Q: What does HISS give for a neutral Sn-on-Ge antisite in GeSi2C2Sn (P63mc) (36-atom cell)?
A: The near-Fermi-level density of states (DOS, window half-width ≈ 0.4 eV) is 0.091 states/eV per atom.